- CaAg2Se2 (calcium silver selenide) (space group P-3m1, no. 164): r²SCAN electron effective mass 0.14 mₑ
- ScIn2N3 (space group P3m1): MGGAC electron effective mass 0.17 mₑ
- CaSn2S3 (space group I4/mmm): r²SCAN electron effective mass 0.12 mₑ
- K3La3S3TeSe2 (space group Cm, no. 8): MS2 (remark: doubtful) electron effective mass 0.69 mₑ
- Ga5PAs4 (space group Imm2, no. 44): PBEsol electron effective mass 0.04 mₑ
- SrCaNCl (space group R3m, no. 160): PBEsol electron effective mass 0.55 mₑ
- YK2BiSeS3 (space group Pm): PBEsol electron effective mass 0.39 mₑ
- Sc2O2Se (space group P-3m1): r2SCAN+rVV10 electron effective mass 0.76 mₑ